[r²SCAN+rVV10] thiophene adsorbed on bare NiSi(010), in the setting Pnma, whose b is the shortest axis, coverage 0.89 per nm², intact (remark: the thin slab distorts; the surface is metastable, as it has a lower form): net Bader charge on the adsorbate = -1.41 e, work function change on adsorption = -0.79 eV
[r²SCAN+rVV10] adsorbed XeF2 on TMS-capped α-cristobalite SiO2(101), 2.4 O-TMS/nm² and 2.4 OH/nm², coverage 0.61 × 10¹⁴ cm⁻², molecular state (remark: distant slab atoms move, so it may depend on the cell's size; one of several forms of this termination; at best metastable, as a reacted form is lower in r2SCAN+rVV10): net Bader charge on the adsorbate = -0.01 e, vacuum level shift on adsorption = -0.08 eV
[rev-vdW-DF2] Co(CH2CHCH2)* on Al/Co-terminated CoAl(110) (remark: the program warned about an electronic state): net Bader charge on the adsorbate = -0.27 e, work function change on adsorption (one adsorbate per 0.91 nm²) = -0.66 eV, highest harmonic wavenumber of the adsorbate = 3111 cm-1
[r²SCAN+rVV10] PhSH adsorbed on TiN(111), with a full layer of NH in the places of the next N, coverage 1.08 × 10¹⁴ cm⁻², molecular state (remark: an idealized termination): net Bader charge on the adsorbate = -0.01 e, work function change on adsorption = 0.35 eV
[rev-vdW-DF2] SiHI2/RhSi(011) (MnP-type, Si-terminated, axes b < a < c) (remark: some starts fell apart, so it may be short-lived): net Bader charge on the adsorbate = 0.15 e, work function change on adsorption (one adsorbate per 1.58 nm²) = -0.15 eV, highest harmonic wavenumber of the adsorbate = 1590 cm-1
[r²SCAN+rVV10] SiH4 adsorbed on fluorinated MgO(111), with 13.1 bridging F per nm², coverage 1.09 per nm², intact: net Bader charge on the adsorbate = 0.01 e, vacuum level shift on adsorption = 0.02 eV
[r²SCAN+rVV10] O3–graphene adsorption complex (freestanding sheet), coverage 0.77 × 10¹⁴ cm⁻², molecular state: net Bader charge on the adsorbate = -0.26 e, work function change on adsorption = 1.01 eV
[rev-vdW-DF2] atomic F adsorbed on Si-terminated C54-TiSi2(111) precovered with 17.6 Si per nm², 1.36 nm² cell (remark: the surface itself rearranges; the layer rearranges into a lower form than its reference; the layer has a lower arrangement that the search missed; the search may have missed a lower arrangement of the layer): net Bader charge on the adsorbate = -0.87 e, work function change on adsorption = 0.22 eV, highest harmonic wavenumber of the adsorbate = 612 cm-1
[rev-vdW-DF2] Ru(C6H6)(chd) adsorbed on Ru(10-15) precovered with 11.8 H per nm², 1.69 nm² cell, chd: 1,3-cyclohexadiene: net Bader charge on the adsorbate = -0.12 e, work function change on adsorption = -1.32 eV, highest harmonic wavenumber of the adsorbate = 3096 cm-1
[r²SCAN+rVV10] EtSH adsorbed on Ge(100)-(2×1), with one Cl on each dimer atom, coverage 0.78 per nm², intact: net Bader charge on the adsorbate = 0.02 e, vacuum level shift on adsorption = -0.10 eV
[rev-vdW-DF2] atomic Br adsorbed on Mo(110) precovered with 5.3 I per nm², 1.12 nm² cell (remark: the layer rearranges into a higher form than its reference, and a lower one may exist): net Bader charge on the adsorbate = -0.51 e, work function change on adsorption = -0.04 eV, highest harmonic wavenumber of the adsorbate = 165 cm-1
[rev-vdW-DF2] CH3C(O)CHCCHCH adsorbed on Ir(111): net Bader charge on the adsorbate = -0.59 e, work function change on adsorption (one adsorbate per 1.03 nm²) = -1.43 eV, highest harmonic wavenumber of the adsorbate = 3062 cm-1